{"compound": "tetragonal HfSiO4(110) covered by rhombohedral CuRhO2(01-12)", "method": "r2SCAN+rVV10 with HSE06 band edges", "valence offset (film less substrate) [eV]": 2.99, "conduction offset (film less substrate) [eV]": -2.01}
{"compound": "Fm-3m PbS(100) on P63mc InN(11-20)", "method": "r2SCAN+rVV10 with HSE06 band edges", "valence offset (film less substrate) [eV]": 1.36}
{"compound": "tetragonal InGaP2(100) [zincblende (110)] covered by cubic Ge(110), fit 3", "method": "r2SCAN+rVV10 with dielectric-dependent hybrid r2SCAN band edges", "remark": "this method missed its lab check", "valence offset (film less substrate) [eV]": 0.97, "conduction offset (film less substrate) [eV]": -0.32}
{"compound": "tetragonal CuGaS2(110) covered by tetragonal ZnGeP2(110)", "method": "r2SCAN+rVV10 with dielectric-dependent hybrid r2SCAN band edges", "remark": "not checked against measurements", "valence offset (film less substrate) [eV]": 0.33, "conduction offset (film less substrate) [eV]": -0.08}
{"compound": "tetragonal Ga2AsP(112) [zincblende (110)] covered by tetragonal InGaP2(112) [zincblende (110)], fit 2", "method": "r2SCAN+rVV10 with dielectric-dependent hybrid r2SCAN band edges", "remark": "not checked against measurements", "valence offset (film less substrate) [eV]": -0.17, "conduction offset (film less substrate) [eV]": -0.11}
{"compound": "tetragonal HgCdTe2(001) [zincblende (100)] covered by cubic CdTe(100)", "method": "r2SCAN+rVV10", "remark": "not checked against measurements", "valence offset (film less substrate) [eV]": -0.23, "conduction offset (film less substrate) [eV]": 0.65}
{"compound": "triclinic HfZrO4(001) [baddeleyite (001)] covered by tetragonal RbAlF4(001)", "method": "r2SCAN+rVV10 with HSE06 band edges", "valence offset (film less substrate) [eV]": 0.04, "conduction offset (film less substrate) [eV]": 4.33}
{"compound": "P-4m2 AlGaAs2(001) [zincblende (100)] on F-43m BeTe(100), fit 2", "method": "HSE", "remark": "not checked against measurements", "valence offset (film less substrate) [eV]": -0.40, "conduction offset (film less substrate) [eV]": -1.02}
{"compound": "tetragonal HgCdTe2(100) [zincblende (110)] covered by orthorhombic NdRhO3(001)", "method": "r2SCAN+rVV10 with HSE06 band edges", "remark": "4f levels left out", "valence offset (film less substrate) [eV]": -0.60, "conduction offset (film less substrate) [eV]": 1.23}
{"compound": "Fm-3m BaTe(100) on Pm-3m CsHgF3(100)", "method": "r2SCAN+rVV10 with HSE06 band edges", "valence offset (film less substrate) [eV]": 2.21, "conduction offset (film less substrate) [eV]": 1.92}
{"compound": "monoclinic ZrMo2O8(001) covered by tetragonal InGaP2(100) [zincblende (110)]", "method": "r2SCAN+rVV10 with HSE06 band edges", "valence offset (film less substrate) [eV]": 3.44, "conduction offset (film less substrate) [eV]": 0.89}
{"compound": "Ia-3 In2O3(110) on Pnma BaI2(101)", "method": "r2SCAN+rVV10 with HSE06 band edges", "valence offset (film less substrate) [eV]": -1.30, "conduction offset (film less substrate) [eV]": -2.59}
{"compound": "cubic AlP(110) covered by tetragonal CuGaS2(110)", "method": "HSE", "valence offset (film less substrate) [eV]": 0.24}
{"compound": "orthorhombic YBO3(100) covered by cubic KBr(110)", "method": "r2SCAN+rVV10 with HSE06 band edges", "valence offset (film less substrate) [eV]": 0.10, "conduction offset (film less substrate) [eV]": -1.50}
{"compound": "orthorhombic Si2CN4(100) covered by SiO2(100) [P4_12_12]", "method": "r2SCAN+rVV10 with HSE06 band edges", "valence offset (film less substrate) [eV]": -1.62, "conduction offset (film less substrate) [eV]": 0.16}
{"compound": "orthorhombic Bi2O2S(021) covered by tetragonal Ga2Te5(100)", "method": "r2SCAN+rVV10 with HSE06 band edges", "valence offset (film less substrate) [eV]": -0.57}
{"compound": "cubic Si(110) covered by tetragonal ZnGeAs2(110)", "method": "r2SCAN+rVV10 with dielectric-dependent hybrid r2SCAN band edges", "remark": "not checked against measurements", "valence offset (film less substrate) [eV]": 0.15, "conduction offset (film less substrate) [eV]": 0.01}
{"compound": "orthorhombic FeAs2(010) covered by rhombohedral CuInO2(01-12)", "method": "r2SCAN+rVV10 with HSE06 band edges", "valence offset (film less substrate) [eV]": -0.59, "conduction offset (film less substrate) [eV]": -0.22}
{"compound": "trigonal TiS2(0001) covered by tetragonal InGaP2(001) [zincblende (100)]", "method": "r2SCAN+rVV10 with HSE06 band edges", "valence offset (film less substrate) [eV]": 0.17, "conduction offset (film less substrate) [eV]": 1.34}
{"compound": "tetragonal MgGeP2(001) covered by tetragonal BaTiO3(100)", "method": "r2SCAN+rVV10 with HSE06 band edges", "valence offset (film less substrate) [eV]": -3.10, "conduction offset (film less substrate) [eV]": -1.90}
{"compound": "cubic CdSe(100) covered by tetragonal AcOBr(001)", "method": "r2SCAN+rVV10 with HSE06 band edges", "valence offset (film less substrate) [eV]": -1.45, "conduction offset (film less substrate) [eV]": 2.34}
{"compound": "tetragonal CdAs2(110) covered by orthorhombic YScO3(110)", "method": "r2SCAN+rVV10 with HSE06 band edges", "valence offset (film less substrate) [eV]": -2.56, "conduction offset (film less substrate) [eV]": 2.83}
{"compound": "F-43m InAs(111)A on P-421m BaSe3(100)", "method": "r2SCAN+rVV10 with HSE06 band edges", "valence offset (film less substrate) [eV]": 1.11, "conduction offset (film less substrate) [eV]": -0.46}
{"compound": "C2/m Sc2Si2O7(010) on Pm-3m Ca3SnO(100)", "method": "r2SCAN+rVV10 with HSE06 band edges", "valence offset (film less substrate) [eV]": -5.64, "conduction offset (film less substrate) [eV]": 0.51}
{"compound": "cubic Si(111) covered by cubic Mg2Si(111)", "method": "r2SCAN+rVV10 with HSE06 band edges", "valence offset (film less substrate) [eV]": 0.12, "conduction offset (film less substrate) [eV]": -0.46, "expt.": "Mg2Si on Si: Schottky barrier for electrons = 0.52 eV (heavily doped n-type, annealed 300 C, contact resistivity versus doping)"}
{"compound": "tetragonal SnO(001) covered by tetragonal MgAs4(100)", "method": "r2SCAN+rVV10 with HSE06 band edges", "valence offset (film less substrate) [eV]": -0.31, "conduction offset (film less substrate) [eV]": 0.85}
{"compound": "tetragonal Ga2AsP(100) [zincblende (110)] covered by cubic TlCl(110)", "method": "r2SCAN+rVV10 with HSE06 band edges", "valence offset (film less substrate) [eV]": -1.85, "conduction offset (film less substrate) [eV]": -1.35}
{"compound": "tetragonal AlGaAs2(112) [zincblende (110)] covered by cubic ZnSe(110), fit 2", "method": "r2SCAN+rVV10", "remark": "not checked against measurements", "valence offset (film less substrate) [eV]": -0.60, "conduction offset (film less substrate) [eV]": -0.20}
{"compound": "Pnma CaTiO3(100) on Fm-3m PbS(110)", "method": "r2SCAN+rVV10 with HSE06 band edges", "valence offset (film less substrate) [eV]": -3.07}
{"compound": "tetragonal CuAlTe2(110) covered by tetragonal AgInSe2(110)", "method": "r2SCAN+rVV10 with dielectric-dependent hybrid r2SCAN band edges", "remark": "not checked against measurements", "valence offset (film less substrate) [eV]": -0.60, "conduction offset (film less substrate) [eV]": -1.79}
{"compound": "I41/amd YVO4(110) on C2/m MnPS3(001)", "method": "r2SCAN+rVV10 with HSE06 band edges", "valence offset (film less substrate) [eV]": -2.25, "conduction offset (film less substrate) [eV]": -0.79}
{"compound": "monoclinic ScTaO4(010) covered by orthorhombic GeS(001)", "method": "r2SCAN+rVV10 with HSE06 band edges", "valence offset (film less substrate) [eV]": 2.82, "conduction offset (film less substrate) [eV]": -1.28}